First-principles data

Nb2ZrC2 (100) surface (space group Immm, No. 71), slab thickness = 8.1 Å by PBEsol -> surface energy γ 3.43 J/m²
NiAgAl3 (space group R3m), (11-20) surface, 7.1 Å film by r²SCAN -> surface energy γ 1.19 J/m²
YScAuAg (space group P4mm), (110) surface, 9.7 Å film by HSE06 (remark: doubtful: it includes the strain energy of another functional's geometry) -> surface energy γ 1.11 J/m²
Al2CuNi (11-20) surface (space group R3m, No. 160), slab thickness = 6.8 Å by HSE06 (remark: doubtful: it includes the strain energy of another functional's geometry) -> surface energy γ 1.34 J/m²
InPtCe (10-10) surface (space group P-62m, No. 189), slab thickness = 6.5 Å by MACE-MPA-0 (machine-learned potential) -> surface energy γ 1.12 J/m²
La3NPSb (space group P21/m), (110) surface, 11.5 Å film by PBEsol -> surface energy γ 0.82 J/m²
ZnAuSrSi2 (100) surface (space group I-4m2, No. 119), slab thickness = 6.4 Å by SevenNet-l3i5 (machine-learned potential) -> surface energy γ 0.59 J/m²
Ga2Ni2Sr (100) surface (space group I4/mmm, No. 139), slab thickness = 12.4 Å by HSE06 (remark: doubtful: it includes the strain energy of another functional's geometry) -> surface energy γ 0.97 J/m²
Zn2CaRb2S4 (010) surface (space group C2/m, No. 12), slab thickness = 5.9 Å by PET-OMat-S (machine-learned potential) -> surface energy γ 0.53 J/m²
NiTiSi (10-10) surface (space group P-62m, No. 189), slab thickness = 20.9 Å by r²SCAN -> surface energy γ 2.75 J/m²
FrAuI2Cl (space group I4/mmm), (100) surface, 8.1 Å film by PET-MAD-S 1.6 (machine-learned potential) -> surface energy γ 0.19 J/m²
Zn3Cd2SSe4 (100) surface (space group C2, No. 5), slab thickness = 13.7 Å by r2SCAN+D4 (remark: doubtful: it includes the strain energy of another functional's geometry) -> surface energy γ 0.85 J/m²
NiRu4Zr5 (110) surface (space group P4/mmm, No. 123), slab thickness = 9.1 Å by r2SCAN+rVV10 (remark: doubtful: it includes the strain energy of another functional's geometry) -> surface energy γ 2.32 J/m²
USiS (100) surface (space group P4/nmm, No. 129), slab thickness = 3.7 Å by LDA (remark: doubtful: it includes the strain energy of another functional's geometry) -> surface energy γ 1.57 J/m²
CsO3Br (space group R3m), (11-20) surface, 9.7 Å film by HISS+SOC (remark: doubtful: it includes the strain energy of another functional's geometry) -> surface energy γ 0.15 J/m²
GaNiZr4 (100) surface (space group I422, No. 97), slab thickness = 10.0 Å by PBEsol -> surface energy γ 2.06 J/m²
SnRbCl2I (001) surface (space group P21/m, No. 11), slab thickness = 8.2 Å by LDA (remark: doubtful: it includes the strain energy of another functional's geometry) -> surface energy γ 0.17 J/m²
MgPd2 (space group Pnma), (010) surface, 8.2 Å film by PBEsol -> surface energy γ 1.53 J/m²
Sc6Sb3AsSe2 (010) surface (space group C2/m, No. 12), slab thickness = 17.7 Å by PET-OMat-S (machine-learned potential) -> surface energy γ 0.83 J/m²
Ag2GeS3 (100) surface (space group Imm2, No. 44), slab thickness = 5.7 Å by r²SCAN -> surface energy γ 0.31 J/m²
InZrSeS (11-20) surface (space group R3m, No. 160), slab thickness = 5.4 Å by PBEsol -> surface energy γ 0.67 J/m²
YAlO3 (yttrium monoaluminate) (space group Pmc21, No. 26), (110) surface, slab thickness = 11.8 Å by SevenNet-l3i5 (machine-learned potential) -> surface energy γ 1.32 J/m²
AgYSrSe3 (001) surface (space group P21/m, No. 11), slab thickness = 8.9 Å by r²SCAN -> surface energy γ 0.42 J/m²
CoZr2Si (010) surface (space group Pmc21, No. 26), slab thickness = 5.3 Å by r²SCAN -> surface energy γ 2.20 J/m²
Ti6C5 (110) surface (space group C2/m, No. 12), slab thickness = 13.1 Å by PET-OMat-S (machine-learned potential) -> surface energy γ 2.51 J/m²
Al2Co3Si (110) surface (space group P4/mmm, No. 123), slab thickness = 3.9 Å by r²SCAN -> surface energy γ 2.07 J/m²
AlCuNi2 (100) surface (space group I4/mmm, No. 139), slab thickness = 9.3 Å by MACE-MPA-0 (machine-learned potential) -> surface energy γ 1.93 J/m²
Rh2Co5Ni (space group R3m), (11-20) surface, 6.4 Å film by SevenNet-0 (machine-learned potential) -> surface energy γ 2.34 J/m²
HfBaAs2 (11-20) surface (space group R-3m, No. 166), slab thickness = 6.0 Å by HISS+SOC (remark: doubtful: it includes the strain energy of another functional's geometry) -> surface energy γ 0.96 J/m²
Tl3Ca (111) surface (space group Pm-3m, No. 221), slab thickness = 5.5 Å by r2SCAN+SOC (remark: doubtful: it includes the strain energy of another functional's geometry) -> surface energy γ 0.44 J/m²
AlNi2Pt6 (100) surface (space group C2/m, No. 12), slab thickness = 8.1 Å by N12 (remark: doubtful: it includes the strain energy of another functional's geometry) -> surface energy γ 2.23 J/m²
Pd3S2 (10-11) surface (space group R32, No. 155), slab thickness = 4.4 Å by PET-MAD-S 1.6 (machine-learned potential) -> surface energy γ 0.61 J/m²